Calculated properties

crystal	case	theory	remark	ε(+1/0) − E_VBM, In0.5Ga0.5As [eV]
O on As's site with added H near the interface of Al2O3 on As-terminated In0.5Ga0.5As(001)	4.4 Å into the In0.5Ga0.5As from its upper (001) interface with Al2O3, arsenic-terminated (interface 1)	HSE06	one site in one model; a metastable level; this method missed its lab check	0.23